We ran r2SCAN+SOC on MnRuRhAl [F-43m] and found that its magnetocrystalline anisotropy coefficient is 1.73 MJ/m³ and its magnetocrystalline anisotropy energy is 0.58 meV per magnetic atom.